Task: estimate the r²SCAN result for a (11-20)-oriented Ag2Ba surface in P6/mmm (9.6 Å thick film).
Answer: surface formation energy 0.67 J m-2